Simulation summary

According to RPBE, Ti at the Σ9 symmetric tilt grain boundary with [1-10] tilt axis and (221) habit plane in fcc Cu (one impurity atom per 0.77 nm²) (remark: only its sign in r2SCAN was checked against measurements) has a Rice-Wang change in the work of separation per solute atom (negative if embrittling) (solute at its most stable site on either fracture surface) of -0.08 eV.

According to DFT-PBEsol, Si at the Σ7 (321)[-111] symmetric tilt grain boundary in fcc Rh (one solute atom per 0.81 nm²) (remark: only its sign in r2SCAN was checked against measurements) has a Rice-Wang change in the work of separation per solute atom (negative if embrittling) (solute at its most stable site on either fracture surface) of -0.32 eV.